diffusion of the pair of substitutional Si and a vacancy on Ru sites along the Σ5 (210)[001] symmetric tilt grain boundary in CsCl-type RuAl was studied in DFT (r2SCAN) (remark: not checked against measurements), where its point-defect segregation energy from bulk RuAl (negative if exothermic) equals -2.86 eV. diffusion of the interstitial N along the coincidence interface of RuAl(110) with Ti(0001) (heterointerface cell of 10:18 surface cells at 5.3°, Ti lattice strained to fit by -2.2% and -4.2%) was studied in RPBE (remark: the same calculation in r2SCAN missed its lab check; an idealized interface; the defect probably lies lower away from the interface), where its point-defect segregation energy from bulk RuAl (negative if exothermic) equals -2.32 eV.